Calculated properties

[SevenNet-l3i5 (machine-learned potential)] O8PbSi2Zr (No. 47): lowest q = 0 optical phonon frequency ν_opt (minus sign if imaginary) = -323.2 1/cm
[MACE-MPA-0 (machine-learned potential)] CdInO4Sc (No. 74): lowest q = 0 optical phonon frequency ν_opt (minus sign if imaginary) = 89.03 1/cm
[PET-OMAD-S (machine-learned potential)] CuO (No. 131), (001)-plane biaxial strain: -1.5%: lowest q = 0 optical phonon frequency ν_opt (minus sign if imaginary) = 160.9 1/cm
[MACE-MPA-0+D3(BJ) (machine-learned potential)] La2GeBr2 (R-3m): lowest q = 0 optical phonon frequency ν_opt (minus sign if imaginary) = 57.64 1/cm